We ran PBE+D3(BJ) on Hf2ZrS4Se2 [Cm] and found that its formation energy per atom is -1.6 eV per atom. We ran SevenNet-l3i5 (machine-learned potential) on MnCoCuAl [P4mm] (remark: not the ground state) and found that its formation energy per atom is -0.2 eV per atom. When spinel Cr2MnO4 is calculated with PBEsol (remark: not the ground state), the formation energy per atom is -1.8 eV per atom. When Ta2VSi6 [C222] is calculated with PBEsol, the formation energy per atom is -0.6 eV per atom. We ran r²SCAN+D3(BJ) on HfTa2Mo2C5 [C2/m] (remark: doubtful: it includes the strain energy of another functional's geometry) and found that its formation energy per atom is -0.5 eV per atom. We ran PBEsol on Mg4ZnCdO6 [Pm] and found that its formation energy per atom is -2.2 eV per atom. When BiSb3Se2TeS3 [Cm] is calculated with PBE+D4, the formation energy per atom is -0.3 eV per atom. We ran PBE+D3(BJ) on Hg2Zr2P3Cl3 [C2/m] and found that its formation energy per atom is -0.6 eV per atom.